{"compound": "amorphous In-Ga-Zn oxide (In:Ga:Zn = 5:1:6)", "system": "In atom (bonded to 5 O; to 6 O without the defect; 3.91 Å from the defect) at interstitial H (charge -1; as a hydroxyl; nearest metals Zn at 2.3 Å, Zn at 2.4 Å, Zn at 2.5 Å, In at 2.5 Å and Zn at 2.8 Å)", "method": "r²SCAN", "remark": "such values missed their lab check, which had only other elements; a learned potential made the glass; it may ionize in a larger cell; metals trap two of the electrons, and in HSE06 such forms are almost never as stable as charge +1; the sign means little, as η is near 1", "quadrupole coupling C_Q of ¹¹⁵In [MHz]": 153, "field-gradient asymmetry η": 0.93}
{"compound": "amorphous oxide with a metal composition of In:Ga:Zn = 3:2:1", "system": "O atom (bonded to 3 In and 1 Zn; 3.37 Å from the defect) at an O vacancy holding one H (charge +1; as H on metal; the missing O was bonded to 1 In, 1 Ga and 2 Zn; nearest metals Ga at 1.9 Å, Zn at 2.3 Å, In at 2.5 Å, Zn at 2.6 Å and Ga at 3.2 Å)", "method": "r²SCAN", "remark": "not checked against measurements; a learned potential made the glass; includes a lasting rearrangement of the glass; without the cell's charged background, about 0.2 eV higher per unit of positive charge; with the core hole its sign may differ", "initial-state O 1s binding-energy shift (relative to its element's mean in the defect-free film) [eV]": -0.14, "initial-state O 1s binding-energy shift (relative to the same atom without the defect) [eV]": 0.15}
{"compound": "one Se atom on free-standing graphene with a divacancy whose 4 rim atoms each carry one H", "system": "where it lands", "method": "r2SCAN+rVV10", "distance from the sheet's mid-plane [Å]": 2.24, "Bader charge of Se [e]": -0.03, "magnetic moment in the PAW sphere of Se [μB]": 0.00, "shortest distance from the guest Se to the sheet's C [Å]": 2.02, "largest displacement of an atom of the sheet [Å]": 0.33, "net spin moment [μB]": 0.00}
{"compound": "amorphous In-Ga oxide (In:Ga = 1:1)", "system": "Ga atom (neighbours O at 1.87, 1.87, 1.95, 1.98 and 2.20 Å; nearest metal Ga at 2.89 Å; 2.14 Å from the defect) at an O vacancy (charge +2; the missing O was bonded to 2 In and 2 Ga; nearest metals Ga at 2.0 Å, Ga at 2.1 Å, In at 2.4 Å, In at 2.5 Å and Ga at 3.2 Å)", "method": "HSE06 ΔSCF on r2SCAN geometries", "remark": "not checked against measurements; a learned potential made the glass; without the cell's charged background, about 0.2 eV higher per unit of positive charge", "core-level Ga 2p binding-energy shift (relative to its element's mean in the defect-free film) [eV]": 0.04}
{"compound": "diffusion of the pair of substitutional Ni and a vacancy on Cu sites in bulk θ-CuAl2", "method": "PBEsol", "remark": "not checked against measurements; a path might leave an antisite behind", "migration barrier [eV]": 1.51}
{"compound": "O transport along the symmetric Σ13 (431)[1̄11] tilt grain boundary in bcc W", "method": "PBEsol", "remark": "the same calculation in r2SCAN missed its lab check", "migration barrier of the interstitial O (along [-111]) [eV]": 0.83, "migration barrier of the interstitial O (along [2-57]) [eV]": 1.74}
{"compound": "HfO₂", "space_group": "No. 29", "system": "Sr-Ta pair (Sr_{Hf}–Ta_{Hf}), in its lowest form at each charge", "method": "HSE06", "remark": "not checked against measurements", "relaxation volume (charge -1, Fermi level at the valence band top) [Å³]": 11.0, "relaxation volume (charge -1, Fermi level at the conduction band bottom) [Å³]": 9.6, "slope of the formation energy with tensile biaxial strain in the (001) plane (charge -1, Fermi level at the valence band top) [meV/%]": -199, "slope of the formation energy with tensile strain under uniaxial stress along [100] (charge -1, Fermi level at the valence band top) [meV/%]": -45}
{"compound": "a-HfAl₂O₅", "system": "reaction Hf-O + NH3 → Hf-NH2 + H-O of one molecule with one Hf-O bond, at the bond with the lowest transition state found", "method": "r2SCAN+rVV10", "remark": "barely checked against measurements; a learned potential made the glass; probably about 0.2 eV too low, to judge by coupled cluster on molecules; the search is unsure in glasses with a metal; the molecule may have easier ways to react; the attacked bond doesn't fully break; a higher saddle may lie on the way", "activation barrier (from the molecule's lowest state beside the bond) [eV]": 0.47}
{"compound": "nitrogen vacancy with an added hydrogen atom near the interface of Si₃N₄ deposited on the polar faces of GaN", "system": "1.5 Å into the amorphous Si3N4 from interface 1, the Ga face, (0001), of GaN against Si3N4", "method": "r²SCAN", "remark": "one site in one model; the defect moves or rebonds away from this site; the passivant doesn't stay bonded at the defect; not checked against measurements", "binding energy (positive if bound) relative to interstitial H 1.8 Å into the amorphous Si3N4 (Fermi level at the VBM of GaN) [eV]": -1.28, "binding energy (positive if bound) relative to interstitial H 1.8 Å into the amorphous Si3N4 (Fermi level at mid-gap of GaN) [eV]": -0.82, "binding energy (positive if bound) relative to interstitial H 1.8 Å into the amorphous Si3N4 (Fermi level at the CBM of GaN) [eV]": 0.16}
{"compound": "interstitial O near the interface of Hf0.5Zr0.5O2/SiO2 on Si(001)", "system": "0.6 Å into the Si from interface 1, the upper (001) face of Si against SiO2, bonded to 2 Si at charge 0, bonded to 2 Si at charge -2", "method": "HISS", "remark": "one site in one model; shallow levels aren't counted; the defect moves or rebonds away from this site", "stable charge across the gap of Si [e]": 0.00}
{"compound": "reactant complex of the gas-phase protolysis Ni(tmeda)Cl2 + (CH3)2NNH2 → Ni(CH3N(CH3)NH)(tmeda)Cl + HCl", "system": "triplet; tmeda: tetramethylethylenediamine", "method": "ωB97X-D3(BJ)", "H-Cl distance (bond that the reaction forms) [Å]": 2.27, "H-Cl Mayer bond order (bond that the reaction forms)": 0.09}
{"compound": "Ni-decorated Σ3(110) twist GB in bcc-Mo", "system": "substituting for Mo, 2.37 solute atoms per nm²", "method": "LAK + Landauer transport", "remark": "the same calculation in r2SCAN missed its lab check on pure metals' clean boundaries; may not be converged", "specific resistance added to the clean boundary's [fΩ m²]": 0.091, "specific resistance [fΩ m²]": 0.883, "mean electron reflection probability [%]": 49.5, "Landauer conductance per area [×10¹⁵ S/m²]": 0.5611}
{"compound": "amorphous oxide with a metal composition of In:Ga:Zn = 3:1:1", "system": "Zn atom (neighbours O at 2.11, 2.14, 2.15, 2.23 and 2.26 Å; H at 1.80 Å; nearest metal Zn at 3.10 Å; 1.8 Å from the defect) at an O vacancy holding one H (charge -1; as H on metal; the missing O was bonded to 2 In, 1 Ga and 1 Zn; nearest metals Zn at 2.0 Å, Ga at 2.1 Å, In at 2.3 Å, In at 2.5 Å and In at 3.2 Å)", "method": "LAK on r2SCAN geometries", "remark": "such values missed their lab check; a learned potential made the glass; it may ionize in a larger cell; metals trap two of the electrons, and in HSE06 such forms are almost never as stable as charge +1", "quadrupole coupling C_Q of ⁶⁷Zn [MHz]": -8.0, "field-gradient asymmetry η": 0.67}
{"compound": "the reaction ScCp3(g) + SiHCl3(g) + 5/2 H2(g) → ScSi(s) + 3 CpH(g) + 3 HCl(g)", "method": "ωB97M(2) with measured sublimation enthalpies and rev-vdW-DF2's formation energy of the solid", "remark": "the same calculation in ωB97M-V missed its lab check", "reaction enthalpy at 298 K [eV]": 3.99}
{"compound": "rhombohedral AlLaO₃", "system": "interstitial Ta (Taᵢ), with the pure elements as reservoirs", "method": "rev-vdW-DF2 with HSE06 band edges", "remark": "a lower state may be missing; the guest may have taken a host atom's site; an unsure finite-size correction; not checked against measurements", "formation energy with Fermi level in mid gap [eV]": 5.92, "most stable charge with Fermi level in mid gap [e]": 5}
{"compound": "Al₃Nb", "space_group": "No. 139", "system": "Cd on the Al site (Cd_{Al}), the lowest of the inequivalent sites, rich limits set by the pure elements or spontaneous vacancies, ignoring other compounds", "method": "RPBE on r2SCAN geometries", "remark": "not checked against measurements", "solution energy (Nb-rich, Cd from bulk Cd) [eV]": 0.67, "solution energy (Al-rich, Cd from bulk Cd) [eV]": 1.23}